First-principles data

[r²SCAN] Li₄Zr₉N₁₂ (C2/m, monoclinic): G = 100 GPa, modulus of elasticity in tension = 252 GPa
[r²SCAN] (110)-oriented LiNiCuSi surface (F-43m, cubic), no spin: E_surf = 1.23 J/m^2
[r²SCAN+rVV10] (041)-oriented Li₂Ca₉Sn₃O₄ surface (Cmmm, orthorhombic): E_surf = 1.04 J/m^2
[r²SCAN] (01-11)-oriented ScW₂Mo surface (P3m1, trigonal): E_surf = 2.66 J/m^2